First-principles data

## Ir₄CoRu₄ intermetallic (space group Imm2)
vdW-DF2 results
remark: doubtful: it includes the strain energy of another functional's geometry
E_mix (ref. Ir₄Co₅ and Ir₄Ru₅, both I4/mmm): 13.66 meV per atom

## InGa₄P₃NSb (space group Cm)
PET-OMat-S (machine-learned potential) results
polycrystalline shear modulus in the Voigt-Reuss-Hill approximation: 39.24 GPa
E_VRH: 99.18 GPa
largest normal-mode wavenumber at the simulation cell's Brillouin-zone center: 515.5 cm^-1
Poisson's ratio from the Hill-averaged bulk and shear moduli: 0.264
calculated Vickers hardness (empirical relation): 5.925 GPa
longitudinal wave velocity of the polycrystalline aggregate: 4.994 km s⁻¹